crystal & space group & case & functional & DOS effective mass including valley degeneracy at room temperature [m₀] & effective DOS at room temperature [×10¹⁹ per cm³] & model-predicted Seebeck coefficient α at a doping level of 1e18 cm⁻³ and T = 300 K [μV K⁻¹] & PF_max (model, 300 K) [μW/(cm K²)] & ε∞ & static relative permittivity \\
\hline
β-Si3N4 & - & n-type conduction & PBEsol on HSE06 bands & 0.73 & 1.6 & -400 & 13 & 3.80 & 7.7 \\
PbS & Pnma & positive charge carriers (holes) & PBEsol on HSE06 bands + SOC & 0.65 & 1.3 & 410 & 9.4 & 11.9 & 50.5 \\
ordered ZnSe0.75S0.25 & P-43m & positive charge carriers (holes) & PBEsol on HSE06 bands + SOC & 1.1 & 2.8 & 460 & 8.9 & 5.90 & 9.0 \\
2H-SnS2 & P-3m1 & positive charge carriers (holes) & PBEsol on HSE06 bands + SOC & 6.8 & 44 & 660 & 8.6 & 6.70 & 13.7 \\